With DD-r²SCANH, we obtain for tetragonal ordered CdSe0.75Te0.25 (P-4m2) a calculated widest gap near the Fermi level of 1.636 eV and a calculated gap between filled and empty levels of 1.636 eV.
With B1WC, we obtain for a substitutional Si impurity at the Ge site in hexagonal CuY3GeSe7 (P6_3) (1 in 4) a calculated widest gap near the Fermi level of 2.342 eV and a calculated gap between filled and empty levels of 2.342 eV.
Calculations on Br substituting for Cl (site 2 of 2) in RbYIn2Cl6 (R3) (1 in 24) with LDA yield a calculated widest gap near the Fermi level of 3.316 eV and a calculated gap between filled and empty levels of 3.316 eV.
Calculations on a neutral Sr-on-Na antisite defect in monoclinic RuSr2NaO6 (P2_1/c) (40-atom cell) with HSE (remark: doubtful) yield a calculated widest gap near the Fermi level of 0.447 eV.
Calculations on N substituting for P in IrPTe (Pbca) (1 in 8) with GGA-PBEsol yield a calculated widest gap near the Fermi level of 0.457 eV and a calculated gap between filled and empty levels of 0.457 eV.
Calculations on a substitutional S impurity at the O site (4-fold site) in trigonal MgCa2BaSi2O8 (P-3) (12.5% S) with HSE03 yield a calculated widest gap near the Fermi level of 5.586 eV and a calculated gap between filled and empty levels of 5.586 eV.
With r²SCAN+D3(BJ), we obtain for tetragonal Bi2CdMgLi2 (P-4m2) a calculated widest gap near the Fermi level of 0.310 eV and a calculated gap between filled and empty levels of 0.310 eV.
Calculations on a substitutional N impurity at the S site (2-fold site) in monoclinic In5As3S3 (Pm) (1 in 9) with HSE yield a calculated widest gap near the Fermi level of 0.963 eV, a calculated gap between filled and empty levels of 0.963 eV, a net spin moment of the cell of 1 μB and a largest spin moment on one atom of 0.809 μB.